DFT results

Q: What does r2SCAN give for trigonal Cd₃PbSTe₃ (space group P3m1) (remark: without LO-TO splitting)?
A: The highest phonon wavenumber at q = 0 (without LO–TO splitting) is 250 cm^-1.

Q: What does PET-OMat-S (machine-learned potential) give for orthorhombic Al₂B₄N₃P₃ (space group C222) (under uniaxial strain of -1.5% in the [100] direction)?
A: The mean phonon thermal conductivity κph at a temperature of 300 K is 27.01 W m⁻¹ K⁻¹ and the Tr(κL)/3 at 300 K with zero isotopic mass variance is 27.29 W m⁻¹ K⁻¹.

Task: estimate the HSE06 result for tetragonal Au₂CdZn (space group P4/mmm).
Answer: lowest zone-center optical phonon frequency (negative if imaginary) 57.48 cm^-1

Q: What does r2SCAN give for tetragonal MgBi₂ (space group I4₁22)?
A: The atomic volume is 33.6 Å^3/atom.